{"compound": "Sc6MoAs2", "space_group": "P-62m", "method": "HSE06", "remark": "doubtful: it includes the strain energy of another functional's geometry", "heat of formation [eV/atom]": -0.77}
{"compound": "Sr4Zn", "space_group": "I4/mmm", "system": "Li substituting for Zn, 1 in 5", "method": "r2SCAN", "DOS near EF (about ±0.4 eV) [states/eV per atom]": 1.063}
{"compound": "Ti6NbBi", "space_group": "Amm2", "system": "Pb_Bi, 1 in every 4 substituted", "method": "r²SCAN+SOC", "DOS near EF (about ±0.4 eV) [states/eV per atom]": 1.130}
{"compound": "HfTiMoCu", "space_group": "P4mm", "system": "neutral Mo_Hf, supercell of 32 atoms", "method": "HISS", "DOS near EF (about ±0.4 eV) [states/eV per atom]": 0.680}
{"compound": "La7RuPt4", "space_group": "Cm", "system": "Co substituting for Pt (site 4 of 4), 1 in 12", "method": "r2SCAN", "energy of substitution [eV]": 2.88}
{"compound": "Hf2TiGe2", "space_group": "P4/mbm", "system": "neutral Hf vacancy, 30-atom cell", "method": "r²SCAN+SOC", "DOS near EF (about ±0.4 eV) [states/eV per atom]": 0.727}
{"compound": "FeNiGa2", "space_group": "P4/mmm", "system": "Si substituting for Ga, 1 in 16", "method": "PBEsol", "DOS near EF (about ±0.4 eV) [states/eV per atom]": 0.572}
{"compound": "MgIn2SnAs4", "space_group": "I-42m", "system": "Ca_Mg, 1 in every 4 substituted", "method": "LDA", "remark": "doubtful: it includes the strain energy of another functional's geometry", "energy of substitution [eV]": -0.35}
{"compound": "Pd6Ge2Sb(10-10) surface", "space_group": "P-62m", "system": "film thickness 18.5 Å", "method": "HSE06", "theoretical band gap [eV]": 0.00}
{"compound": "Pd5CuGa6", "space_group": "Cmmm", "system": "(010) surface, 13.0 Å film", "method": "PBEsol", "theoretical band gap [eV]": 0.00}
{"compound": "HfZrTi6N8", "space_group": "Fmmm", "method": "LDA", "theoretical band gap [eV]": 0.00}
{"compound": "Ti7Rh", "space_group": "Immm", "method": "MACE-MPA-0 (machine-learned potential)", "atomic volume [A^3/atom]": 16.5}
{"compound": "RbBa2TaO5", "space_group": "Immm", "system": "(100) surface, 4.0 Å film", "method": "HSE03", "theoretical minimum direct energy gap [eV]": 3.106}
{"compound": "WMoS2Te2", "space_group": "Pm", "method": "rev-vdW-DF2", "atomic volume [A^3/atom]": 21.3}
{"compound": "Sc2NiGa(110) surface", "space_group": "P4/mmm", "system": "film thickness 6.8 Å", "method": "PBEsol", "remark": "doubtful", "DOS near EF (about ±0.2 eV) [states/eV per atom]": 0.763}
{"compound": "Hf6Al2N", "space_group": "Fm-3m", "method": "PET-OMat-S (machine-learned potential)", "VRH shear modulus G [GPa]": 55.58, "E_Hill [GPa]": 146.3, "elastic tensor component C11 [GPa]": 180.7, "elastic tensor component C12 [GPa]": 108.2, "elastic tensor component C44 [GPa]": 73.97, "Poisson's ratio from the Hill-averaged bulk and shear moduli": 0.316}
{"compound": "CaZrNb2O8", "space_group": "I-4m2", "method": "r2SCAN", "orientationally averaged effective hole mass (harmonic average) [m_e]": 1.653, "VRH shear modulus G [GPa]": 41.99, "E_Hill [GPa]": 114.8, "elastic tensor component C11 [GPa]": 247.1, "elastic tensor component C12 [GPa]": 71.88, "elastic tensor component C13 [GPa]": 91.55}
{"compound": "stannic selenide (SnSe2)", "space_group": "R-3m", "system": "two-dimensional (2D) nanosheet, 2L", "method": "MS-PBEl", "electron affinity [eV]": 5.15, "experiment": "SnSe2 (P-3m1): electron affinity = 5.18 eV (n-type)"}
{"compound": "YGa6Al", "space_group": "P4/mmm", "system": "neutral C_i, relative to the pure elements, supercell of 64 atoms", "method": "HSE06", "remark": "doubtful: it includes the strain energy of another functional's geometry", "ΔEf [eV]": 1.86}
{"compound": "Hf3S2SeTe3", "space_group": "P31m", "system": "two-dimensional (2D) nanosheet, 1-layer slab", "method": "sX-LDA", "remark": "doubtful: this k-mesh is coarse for a metal", "electron affinity [eV]": 4.99}
{"compound": "Ti6IrBi", "space_group": "Pm-3", "system": "Cu_Ir, 1 in every 4 substituted", "method": "r2SCAN", "DOS near EF (about ±0.4 eV) [states/eV per atom]": 1.009}
{"compound": "Ga3AlSb4", "space_group": "P-4m2", "system": "In substituting for Ga (site 1 of 2), 1 in 12", "method": "HSE06", "energy of substitution [eV]": 0.17}
{"compound": "LaRh2(10-10) surface", "space_group": "P63/mmc", "system": "film thickness 9.3 Å", "method": "r2SCAN", "average nearest-neighbor distance [Å]": 2.780, "vertical distance between the film's topmost and bottommost nuclei [Å]": 7.851, "shortest interatomic distance [Å]": 2.592}
{"compound": "Sc6Au5Ga", "space_group": "Cmmm", "method": "MACE-MPA-0 (machine-learned potential)", "atomic volume [A^3/atom]": 19.7}